Calculations on a Ru self-adatom on Ru(0001) with 25 at.% Ir in the outermost layer with PBEsol (remark: the same calculation in r2SCAN+rVV10 missed its lab check on metal adatoms; functionals disagree on its spin; the added element's arrangement is assumed) yield a ΔE_ads from the free atom (negative = exothermic) of -6.100 eV.
Calculations on a single Co adatom on Cu(100) with Si in a quarter of its top layer with PBEsol (remark: the same calculation in r2SCAN+rVV10 missed its lab check on metal adatoms; the adatom is metastable, as it's lower once it enters or rearranges the surface; the added element's arrangement is assumed) yield a ΔE_ads from the free atom (negative = exothermic) of -4.047 eV.
Calculations on a single Ru atom adsorbed on a pseudomorphic Ta bilayer on Mo(110) with r2SCAN+rVV10 (remark: this method missed its lab check on metal adatoms; the added element's arrangement is assumed) yield a ΔE_ads from the free atom (negative = exothermic) of -6.602 eV.
With RPBE, we obtain for a Co self-adatom on Co(0001) with 25 at.% Ni in the outermost layer (remark: the same calculation in r2SCAN+rVV10 missed its lab check on metal adatoms; the added element's arrangement is assumed) a ΔE_ads from the free atom (negative = exothermic) of -3.330 eV.
With r2SCAN+rVV10, we obtain for a single W adatom on Ta(110) with 0.25 ML Sn substituted into the top layer (remark: this method missed its lab check on metal adatoms; the added element's arrangement is assumed) a ΔE_ads from the free atom (negative = exothermic) of -5.650 eV.
With r2SCAN+rVV10, we obtain for one adsorbed Ru atom on an W(100) substrate (remark: this method missed its lab check on metal adatoms; the program warned about an electronic state; the slab's magnetism may be an artefact) a ΔE_ads from the free atom (negative = exothermic) of -6.965 eV.
Calculations on a single W atom adsorbed on Si(111) with a monolayer of Cl (one atop each top-layer Si atom) with r2SCAN+rVV10 (remark: this method missed its lab check on metal adatoms) yield a ΔE_ads from the free atom (negative = exothermic) of -4.232 eV.
Calculations on a single Ir adatom on 3% biaxially tensile-strained Rh(111) with RPBE (remark: the same calculation in r2SCAN+rVV10 missed its lab check on metal adatoms; functionals disagree on its spin) yield a ΔE_ads from the free atom (negative = exothermic) of -4.795 eV.
With r2SCAN+rVV10, we obtain for an individual W adatom on monolayer graphene (remark: this method missed its lab check on metal adatoms; functionals disagree on its spin) a ΔE_ads from the free atom (negative = exothermic) of -0.584 eV.
Calculations on one adsorbed Ti atom on an Ni(111) substrate with r2SCAN+rVV10 (remark: this method missed its lab check on metal adatoms) yield a ΔE_ads from the free atom (negative = exothermic) of -4.933 eV.
With r2SCAN+rVV10, we obtain for a single Ru adatom on bare TiC(100) (remark: this method missed its lab check on metal adatoms) a ΔE_ads from the free atom (negative = exothermic) of -4.234 eV.
Calculations on a single F adatom on Ir(111) with PBEsol (remark: not checked against measurements) yield a ΔE_ads from the free atom (negative = exothermic) of -3.725 eV.